Calculated properties

Calculations on ZnBe2Te3 [I-4m2, no. 119] with r²SCAN+rVV10 yield a formation enthalpy of -0.47 eV atom⁻¹.
Calculations on CuZnSeBr [R3m, no. 160] with Meep, on r²SCAN with the gap of HSE06 yield a wire-grid PER at 193 nm of 35.3 dB and a wire-grid polarizer transmittance at 193 nm of 22 %.
With r2SCAN meta-GGA, we obtain for Cs8CdIn10 [P4/nnc] a density ρ of 4.23 g/cm³ and a cohesive energy of the solid of 1.86 eV atom⁻¹.
Calculations on Pt2IrTeSe5 [Pnma, no. 62] with r2SCAN meta-GGA yield a V/N of 23.6 Å³ per atom.
Calculations on a (001)-oriented surface of calcium metavanadate [I4/mmm, no. 139] with r2SCAN meta-GGA yield an ionization potential of 8.18 eV.
Calculations on a (0001)-oriented surface of molybdenum sulfide selenide [P-3m1, no. 164] with r²SCAN+rVV10 yield an ionization potential of 5.45 eV.
With r2SCAN meta-GGA, we obtain for a (01-12)-oriented surface of Tl4(TeO3)3 [R3, no. 146] an E_surf of 0.27 J m-2.
Calculations on lead fluorosilicate [C2/c, no. 15] with r²SCAN+rVV10 yield a V/N of 12.0 Å³ per atom.
With r²SCAN+rVV10, we obtain for ordered AgMg2.5Cd1.5I9 [P321, no. 150] a V/N of 33.9 Å³ per atom.
Calculations on ordered GeTe0.75Se0.25 [R-3m, no. 166] with r²SCAN+rVV10 yield a density ρ of 5.71 g/cm³, an energy above the convex hull of competing phases of 10 meV/atom and a cohesive energy of the solid of 3.41 eV atom⁻¹.
Calculations on Rb2HgZn2GeTe6 [C2/c, no. 15] with Boltzmann equation in r²SCAN+rVV10 yield a mean phonon Γ/ω (r2SCAN+vdW, 300 K) of 17.7 %.
With Boltzmann equation in r²SCAN, we obtain for Fe7Ga5Al19 [R-3] a r2SCAN BTE coherent share of κ_lat at room temperature of 56.70 %, a highest-to-lowest directional ratio of lattice thermal conductivity κl at room temperature obtained by solving the BTE with r2SCAN force constants of 1.03, a lattice contribution to the thermal conductivity along the least conducting axis at room temperature, calculated by solving the BTE with the r²SCAN functional of 1.05 W m-1 K-1, an average phonon linewidth-to-frequency ratio at room temperature from the Boltzmann transport equation with r2SCAN of 5.21 % and an average lattice thermal conductivity at room temperature (r2SCAN) of 1.07 W m-1 K-1.
Calculations on Tb5YN4 [P-3m1, no. 164] with r2SCAN meta-GGA yield a min. optical phonon freq. of 31 cm⁻¹, a maximum zone-center phonon frequency without the nonanalytic correction of 515 cm⁻¹ and an in-phase vibration frequency of Y and its periodic replicas of 47 cm⁻¹.
With r2SCAN meta-GGA, we obtain for NiReO4 [P2/c, no. 13] an incompressibility of 174 GPa.
With the bands' velocities (r²SCAN, with PBEsol's spin-orbit correction), we obtain for Sc3HfN4 [Cmmm, no. 65] (spin-orbit: if heavy) a bare plasma frequency from the r2SCAN functional, after any correction for spin-orbit effects of 5.16 eV.
Calculations on CoHfTe [F-43m] with r2SCAN meta-GGA yield a r.m.s. velocity on the Fermi surface of 4.11 10⁵ m/s, an a-axis plasma energy ħω_p of 4.18 eV, a ħω_p,b of 4.18 eV and a plasma energy along the c direction of 4.18 eV.
Calculations on a (10-14)-oriented surface of rhombohedral lanthanum ferrite [R-3c, no. 167] with r2SCAN meta-GGA yield an ionization potential of 5.25 eV.
With phonons alone in r²SCAN, at 300 K, we obtain for Sc4GaS3 [I4/mmm, no. 139] an electron λ_mfp (300 K, r2SCAN, any SOC correction applied) of 11.5 nm and an electron-phonon resistivity ρe-ph at room temperature of 23.52 μΩ cm.
With HSE06, with r²SCAN's spin-orbit correction, we obtain for ordered Mg0.5Zn0.5Se [Pmn2_1, no. 31] a calculated photodiode Eg of 2.88 eV.
Calculations on a (01-13)-oriented surface of ordered PtSe1.5S0.5 [P-3m1, no. 164] with r²SCAN+rVV10 yield an E_surf of 1.06 J m-2.
Calculations on BaAc2O4 [I-42d] with r2SCAN meta-GGA yield a V/N of 17.6 Å³ per atom.
With perturbation theory (r²SCAN), we obtain for magnesium antimonide [P2_13, no. 198] (temperature: 300, bands: hse06, carriers: electrons, doping: 19) an ε∞ used in AMSET of 9.2.
Calculations on Cu3MoO6 [Pa-3] (temperature: 300) with Boltzmann equation in PET-OMat, on a structure that the potential relaxed and DFT didn't yield a Tr(κL)/3 at room temperature (BTE, ML interatomic potential) of 1.87 W m-1 K-1, a lattice thermal conductivity (LTC) along the highest-LTC direction, MLFF-based BTE, 300 K of 1.87 W m-1 K-1, a Boltzmann-transport lattice thermal conductivity κl along the poorest-conducting direction at room temperature from a machine-learned force field of 1.87 W m-1 K-1, a lattice thermal conductivity anisotropy ratio κ_max/κ_min at room temperature (BTE, machine-learned potential) of 1.00, a MLIP-BTE average κ_lat at room temperature with no isotope scattering of 1.87 W m-1 K-1 and an average phonon linewidth-to-frequency ratio at room temperature from the Boltzmann transport equation with a machine-learned interatomic potential of 4.93 %.
Calculations on Ba2Pd2Au [Cmce, no. 64] (spin-orbit: if heavy) with Eliashberg theory (on r²SCAN's linear response, with PBEsol's spin-orbit correction) yield a clean-limit coherence length (r2SCAN, with any SOC correction) of 238 nm and a λep⟨(ħω)²⟩ of 39 meV².
Calculations on Ge2SbAs3 [Pbam] (gap: G0W0, wavelength: 365, period: 100, width: 30, height: 150) with r²SCAN+rVV10 with the gap of G₀W₀@r²SCAN, with independent particles yield a n_film(365 nm) of 4.11 and an extinction coefficient k of the film at 365 nm of 2.48.
With r²SCAN+rVV10, we obtain for CsRb2VTe4 [Pnma, no. 62] (temperature: 300) a maximum directional lattice thermal conductivity at room temperature from the Boltzmann transport equation with r2SCAN of 0.28 W m-1 K-1, an average LTC at room temperature excluding isotope scattering, from r2SCAN Boltzmann transport calculations of 0.28 W m-1 K-1, a four-phonon contribution to the total scattering rate of heat-carrying phonons at room temperature (BTE, r2SCAN) of 13.0 %, a phonon mean free path at which the normalized cumulative κL reaches 0.5 (BTE with r2SCAN, T = 300 K) of 10.6 nm, a r2SCAN phonon thermal conductivity in the a direction at room temperature from Boltzmann transport theory of 0.27 W m-1 K-1 and a BTE-calculated b-direction phonon thermal conductivity κph at room temperature in r2SCAN of 0.28 W m-1 K-1.
Calculations on the (01-18) surface of SrLa2Si2S2 [R-3m] with DFT (PBEsol) yield an E_surf of 0.76 J m-2.
Calculations on TbCu3FeTi3O12 [R-3] (temperature: 300) with Boltzmann equation in the hybrid HSE06 yield a mode-averaged phonon linewidth normalized by frequency at room temperature with the HSE06 hybrid functional of 3.4 % and a fractional contribution of the wave-like channel to κph at room temperature (BTE, HSE06 force constants) of 26.76 %.
With r2SCAN meta-GGA, we obtain for Cu5AgBe3Al [P4mm, no. 99] (spin-orbit: if heavy) a logarithmically averaged phonon energy ħω_log of 22.5 meV and a λ⟨ω²⟩ (r2SCAN, with any SOC correction) of 292 meV².
Calculations on a (10-1)-oriented surface of GeSiB5 [Cm, no. 8] with r²SCAN+rVV10 (remark: may be polar) yield an E_surf of 2.37 J m-2.
Calculations on Cs3BiTe3 [Pnma, no. 62] with HSE06 hybrid DFT yield a calculated VBM–CBM gap of 1.70 eV.
With r²SCAN+rVV10, we obtain for a (10-14)-oriented surface of PbGeTe2 [R3m, no. 160] an E_surf of 0.34 J m-2.